Calculated properties

Mo impurity in tetragonal dititanium nitride (space group P42/mnm) (rich limits from the elemental reference phases or the onset of spontaneous vacancy formation, neglecting secondary compound phases) was studied in PBEsol on r2SCAN geometries (remark: the same calculation in r2SCAN missed its lab check), where its activation energy for Ti-vacancy-mediated diffusion at equilibrium under Ti-rich conditions, referenced to the most stable site equals 7.11 eV and its equilibrium activation energy for diffusion by the Ti vacancy mechanism, relative to its most stable site (N-rich limit) equals 4.90 eV.